According to r2SCAN+rVV10 shifted to the HSE06 gap, C22H30N2O12 (space group No. 2) has a refractive index n (λ → ∞) of 1.71, a high-frequency dielectric constant of 2.93, an optical constant n at 589 nm of 1.75, a birefringence Δn at long wavelengths of 0.316, a birefringence at 589 nm of 0.368 and an Abbe number (ν_d) of 22.
According to r2SCAN+U shifted to the HSE06 gap, Br6InU (space group No. 148) has a refractive index n (λ → ∞) of 2.19, a high-frequency dielectric constant of 4.81, an optical constant n at 589 nm of 1.42, a birefringence Δn at long wavelengths of 0.044, a birefringence at 589 nm of 0.405 and an optical absorption edge at 1 μm⁻¹ (direct transitions only) of 1.85 eV.
At the r2SCAN shifted to the HSE06 gap level, Li2PuF6 (space group P-31m) shows a refractive index n (λ → ∞) of 1.54, a high-frequency dielectric constant of 2.37, an optical constant n at 589 nm of 1.55, a birefringence Δn at long wavelengths of 0.035, a birefringence at 589 nm of 0.037 and an Abbe number (ν_d) of 64.
At the r2SCAN+rVV10 shifted to the HSE06 gap level, Br6Na2SbTl (space group No. 146) shows a refractive index n (λ → ∞) of 2.09, a high-frequency dielectric constant of 4.35, an optical constant n at 589 nm of 2.22, a birefringence Δn at long wavelengths of 0.002, a birefringence at 589 nm of 0.005 and an Abbe number (ν_d) of 10.
At the r2SCAN+rVV10 shifted to the HSE06 gap level, Hg3MgTe4 (space group No. 215) shows a refractive index n (λ → ∞) of 3.11, a high-frequency dielectric constant of 9.69, an optical constant n at 589 nm of 3.58, an optical absorption edge at 1 μm⁻¹ (direct transitions only) of 0.80 eV, a calculated absorption onset relative to the band gap of 0.03 eV and an optical absorption edge at 10 μm⁻¹ (direct transitions only) of 2.10 eV.
At the r2SCAN+rVV10 shifted to the HSE06 gap level, C12H11BrO2 (space group No. 4) shows a refractive index n (λ → ∞) of 1.75, a high-frequency dielectric constant of 3.08, an optical constant n at 589 nm of 1.80, a birefringence Δn at long wavelengths of 0.158, a birefringence at 589 nm of 0.186 and an Abbe number (ν_d) of 25.
According to r2SCAN+rVV10 shifted to the HSE06 gap, C9H12N8 (space group No. 2) has a refractive index n (λ → ∞) of 1.79, a high-frequency dielectric constant of 3.19, an optical constant n at 589 nm of 1.83, a birefringence Δn at long wavelengths of 0.416, a birefringence at 589 nm of 0.461 and an Abbe number (ν_d) of 23.
According to r2SCAN shifted to the HSE06 gap + SOC, Ba3Bi2SSr (space group No. 71) has a refractive index n (λ → ∞) of 3.16, a high-frequency dielectric constant of 9.98, an optical constant n at 589 nm of 3.31, a birefringence Δn at long wavelengths of 0.247, a birefringence at 589 nm of 0.261 and an optical absorption edge at 1 μm⁻¹ (direct transitions only) of 0.81 eV.
At the r2SCAN+rVV10 shifted to the HSE06 gap level, Na4CP2O7·2H2O (space group No. 81) shows a refractive index n (λ → ∞) of 1.55, a high-frequency dielectric constant of 2.41, an optical constant n at 589 nm of 1.57, a birefringence Δn at long wavelengths of 0.044, a birefringence at 589 nm of 0.046 and an Abbe number (ν_d) of 49.
According to r2SCAN+U shifted to the HSE06 gap, CaO8P2SrV (space group No. 2) has a refractive index n (λ → ∞) of 1.69, a high-frequency dielectric constant of 2.87, an optical constant n at 589 nm of 1.71, a birefringence Δn at long wavelengths of 0.021, a birefringence at 589 nm of 0.023 and an Abbe number (ν_d) of 60.
At the r2SCAN shifted to the HSE06 gap level, BGaO4Sn (space group No. 62) shows a refractive index n (λ → ∞) of 2.00, a high-frequency dielectric constant of 4.01, an optical constant n at 589 nm of 2.07, a birefringence Δn at long wavelengths of 0.134, a birefringence at 589 nm of 0.168 and an Abbe number (ν_d) of 21.
At the r2SCAN+U shifted to the HSE06 gap level, Fe2V2O7 (space group C2/m) shows a refractive index n (λ → ∞) of 2.39, a high-frequency dielectric constant of 5.70, an optical constant n at 589 nm of 2.44, a birefringence Δn at long wavelengths of 0.153, a birefringence at 589 nm of 0.217 and an optical absorption edge at 1 μm⁻¹ (direct transitions only) of 1.49 eV.
According to r2SCAN+rVV10 shifted to the HSE06 gap, FrLiMnSe2 (space group I-4m2) has a refractive index n (λ → ∞) of 2.17, a high-frequency dielectric constant of 4.71, an optical constant n at 589 nm of 2.28, a birefringence Δn at long wavelengths of 0.089, a birefringence at 589 nm of 0.121 and an Abbe number (ν_d) of 14.
At the r2SCAN shifted to the HSE06 gap level, Nb2Ni3S8 (space group No. 55) shows a refractive index n (λ → ∞) of 3.70, a high-frequency dielectric constant of 13.7, an optical constant n at 589 nm of 3.64, a birefringence Δn at long wavelengths of 0.221, a birefringence at 589 nm of 0.824 and an optical absorption edge at 1 μm⁻¹ (direct transitions only) of 1.07 eV.
At the r2SCAN+U shifted to the HSE06 gap level, CaCrO8P2 (space group No. 12) shows a refractive index n (λ → ∞) of 2.05, a high-frequency dielectric constant of 4.21, an optical constant n at 589 nm of 2.22, a birefringence Δn at long wavelengths of 0.445, a birefringence at 589 nm of 0.939 and an optical absorption edge at 1 μm⁻¹ (direct transitions only) of 1.79 eV.
According to r2SCAN+U shifted to the HSE06 gap, NiSnF6 (space group R-3) has a refractive index n (λ → ∞) of 1.50, a high-frequency dielectric constant of 2.26, an optical constant n at 589 nm of 1.51, a birefringence Δn at long wavelengths of 0.003, a birefringence at 589 nm of 0.003 and an Abbe number (ν_d) of 65.
At the r2SCAN shifted to the HSE06 gap level, Sr2BiAlO6 (space group Fm-3m) shows a refractive index n (λ → ∞) of 2.01, a high-frequency dielectric constant of 4.02, an optical constant n at 589 nm of 2.09, an optical absorption edge at 1 μm⁻¹ (direct transitions only) of 2.69 eV, a calculated absorption onset relative to the band gap of 0.81 eV and an optical absorption edge at 10 μm⁻¹ (direct transitions only) of 3.63 eV.
At the r2SCAN+U shifted to the HSE06 gap level, CaMg30O32V (space group No. 123) shows a refractive index n (λ → ∞) of 1.72, a high-frequency dielectric constant of 2.95, an optical constant n at 589 nm of 1.74, a birefringence Δn at long wavelengths of 0.001, a birefringence at 589 nm of 0.001 and an Abbe number (ν_d) of 60.
At the r2SCAN+U shifted to the HSE06 gap level, Li5MnNi4O10 (space group No. 2) shows a refractive index n (λ → ∞) of 2.40, a high-frequency dielectric constant of 5.74, an optical constant n at 589 nm of 2.85, a birefringence Δn at long wavelengths of 0.298, a birefringence at 589 nm of 0.413 and an optical absorption edge at 1 μm⁻¹ (direct transitions only) of 2.14 eV.
According to r2SCAN+rVV10 shifted to the HSE06 gap, HI2Rb3 (space group No. 164) has a refractive index n (λ → ∞) of 1.69, a high-frequency dielectric constant of 2.85, an optical constant n at 589 nm of 1.73, a birefringence Δn at long wavelengths of 0.017, a birefringence at 589 nm of 0.019 and an Abbe number (ν_d) of 24.
At the r2SCAN+rVV10 shifted to the HSE06 gap level, K2P3Rb2 (space group No. 63) shows a refractive index n (λ → ∞) of 2.64, a high-frequency dielectric constant of 6.98, an optical constant n at 589 nm of 2.79, a birefringence Δn at long wavelengths of 0.669, a birefringence at 589 nm of 2.157 and an optical absorption edge at 1 μm⁻¹ (direct transitions only) of 0.94 eV.
According to r2SCAN shifted to the HSE06 gap, NaCm(CO3)2 (space group Pmc21) has a refractive index n (λ → ∞) of 1.70, a high-frequency dielectric constant of 2.89, an optical constant n at 589 nm of 1.72, a birefringence Δn at long wavelengths of 0.124, a birefringence at 589 nm of 0.130 and an Abbe number (ν_d) of 67.
At the r2SCAN+rVV10 shifted to the HSE06 gap level, Fr2O (space group No. 166) shows a refractive index n (λ → ∞) of 2.12, a high-frequency dielectric constant of 4.51, an optical constant n at 589 nm of 2.32, a birefringence Δn at long wavelengths of 0.011, a birefringence at 589 nm of 0.030 and an optical absorption edge at 1 μm⁻¹ (direct transitions only) of 2.32 eV.
According to r2SCAN shifted to the HSE06 gap, AcO6Ra2Sb (space group No. 148) has a refractive index n (λ → ∞) of 1.95, a high-frequency dielectric constant of 3.81, an optical constant n at 589 nm of 1.98, a birefringence Δn at long wavelengths of 0.008, a birefringence at 589 nm of 0.008 and an Abbe number (ν_d) of 43.